At the G0W0 with spin-orbit coupling level, Zr2VW2ReO16 [P-1, No. 2] shows a calculated VBM–CBM gap of 2.4 eV.
At the r2SCAN level, Rb2Ba3Mo3Re2O20 [I41/a] shows a net spin moment of 0.0 Bohr magnetons per atom.
At the r2SCAN+rVV10 level, the (510) surface plane of ZnBe4Se5 [Cmc21, No. 36] shows a surface energy σ of 0.6 J/m^2.
At the PBEsol level, Rb7Al6Si6 [Fmmm, No. 69] shows a mass per unit volume of 2.02 g/cm^3, a formation energy ΔE_cp relative to the most competing phases of 24 meV atom⁻¹ and a total DOS at the Fermi energy of 0.26 per eV per atom.
According to r2SCAN+rVV10, MgBe3Te4 [P-4m2, No. 115] has a net spin moment of 0.0 Bohr magnetons per atom.
At the r2SCAN level, the H interstitial (H(i)) in Fe3CoRh4 [P4/mmm, No. 123] shows an E_b of one added H atom of -0.47 eV, a relaxation volume of one H interstitial of 1.9 Å³, a change in total cell magnetisation on addition of one hydrogen atom of -0.49 Bohr magnetons and a decrease in total magnetic moment on adding one H atom of 0.49 Bohr magnetons.
According to DD-r2SCANH with spin-orbit coupling, CuInHfS4 [Imma, No. 74] has a calculated VBM–CBM gap of 1.2 eV.
At the PBEsol level, Cs3RbLi3Te3 [P4/nmm, No. 129] shows a bulk modulus K of 9 GPa.
At the r2SCAN level, Y5AgCdBi [Fmmm] shows a G-modulus of 30 GPa and an elastic modulus of 78 GPa.
At the r2SCAN level, TiTa2C2 [C2/c] shows a mass per unit volume of 11.37 g/cm^3, a formation energy ΔE_cp relative to the most competing phases of 121 meV atom⁻¹, a cohesive energy of the solid of 7.90 eV per atom and a total DOS at the Fermi energy of 0.55 per eV per atom.
According to r2SCAN, K2Hf6N3S6 [P-31m, No. 162] has a net spin moment of 0.0 Bohr magnetons per atom.
According to r2SCAN+rVV10, Li3Ba4ZrSi4 [P-42m, No. 111] has a bulk modulus K of 34 GPa.